Computed values

r2SCAN+D3(BJ) gives BSe [R3̄m] (on the lattice of BS) an average distance from each atom to its closest neighbor of 1.834 Å and a mean Se-site bond distance (CN = 3) of 2.001 Å. PBEsol gives SrSb₂SnO₆ [R3] (+4.5% uniaxial strain along [0001], other dimensions held) an average distance from each atom to its closest neighbor of 2.056 Å, a minimum first-shell coordination distance d_min of O of 1.993 Å and a maximum first-shell O–neighbour separation r_max of 2.349 Å. HSE06+D3 predicts that LuScTe2BrCl [Pmm2] (+3% biaxial strain in the (001) plane, other dimensions held) has an average distance from each atom to its closest neighbor of 2.772 Å, a minimum first-shell coordination distance d_min of Lu of 2.772 Å and a maximum first-shell Lu–neighbour separation r_max of 3.046 Å. HSE06 gives Sr₂Mn₂OTe₂F₂ [I4/mmm] (on the lattice of Sr2Mn2OSe2F2) an average distance from each atom to its closest neighbor of 2.420 Å and a mean Te-site bond distance (CN = 4) of 2.886 Å. r2SCAN gives Hg₃Sn₂Se₄Te [R3m] (remark: doubtful) an average distance from each atom to its closest neighbor of 2.915 Å. r2SCAN gives InZn₂ [R3̄m] (remark: doubtful: two programs disagree under PBEsol) an average distance from each atom to its closest neighbor of 2.699 Å. r2SCAN predicts that SrThCl₆ [R3̄] (+1.5% shear strain between [11-20] and [0001]) has an average distance from each atom to its closest neighbor of 2.721 Å, a minimum first-shell coordination distance d_min of Cl of 2.695 Å and a maximum first-shell Cl–neighbour separation r_max of 2.918 Å. r2SCAN gives Cu2ZnZrSe4 [I-42m] (+1.5% shear strain between [001] and [100]) an average distance from each atom to its closest neighbor of 2.444 Å, a minimum first-shell coordination distance d_min of Zr of 2.558 Å and a maximum first-shell Zr–neighbour separation r_max of 2.563 Å. r2SCAN+D3(BJ) gives ordered Ta₃Te₁.₅S₀.₅ [Amm2] (-3% uniaxial strain along [010], other dimensions held) an average distance from each atom to its closest neighbor of 2.711 Å, a minimum first-shell coordination distance d_min of S of 2.532 Å and a maximum first-shell S–neighbour separation r_max of 2.597 Å. r2SCAN gives BaZn₂Si [R3̄m] (on the lattice of BaCu2Si) an average distance from each atom to its closest neighbor of 2.680 Å and a mean Zn-site bond distance (CN = 6) of 2.622 Å. r2SCAN predicts that LuRuIrGa₂ [I4̄m2] (on the lattice of LaRuIrGa2) has an average distance from each atom to its closest neighbor of 2.631 Å and a mean Lu-site bond distance (CN = 18) of 3.350 Å. PBEsol gives ZrPt₃Si₂ [P6/mmm] (on the lattice of ZrCo3Si2) an average distance from each atom to its closest neighbor of 2.370 Å and a mean Pt-site bond distance (CN = 8) of 2.371 Å.